Calculated properties

| Formula | Space group | Theory | Energy width of the hyperbolic regime [eV] | C* | Perceptual lightness L* | a* | b* value | Smallest eigenvalue of the plasma frequency tensor [eV] |
|---|---|---|---|---|---|---|---|---|
| Mn3Fe2Si3 | P63/mcm | r2SCAN meta-GGA | 0.00 | 2 | 77 | 1 | 1.9 | 2.67 |
| Mn2Fe3Pb | I41/amd | r2SCAN meta-GGA | 0.00 | 5 | 77.9 | 1 | 4 | 4.60 |
| Zr2Se | Pnnm | r2SCAN meta-GGA | 0.00 | 3 | 77 | 0.00 | 3 | 1.59 |
| HgSb2 | I4122 | r2SCAN+rVV10 | 0.00 | 2 | 80 | 1 | -1 | 1.39 |
| HfZr2 | P6/mmm | r2SCAN meta-GGA | 0.00 | 2 | 79.1 | -1 | -2 | 3.69 |
| CaTaB4 | Pbam | r2SCAN meta-GGA | 0.00 | 2 | 70 | -2 | 0.0 | 2.18 |
| AlTi4N3 MAX phase | - | r2SCAN+rVV10 | 0.00 | 10 | 84 | -1 | 10 | 1.67 |
| YMoC2 | Pnma | r2SCAN meta-GGA | 0.00 | 3 | 75 | 3 | 0.6 | 2.65 |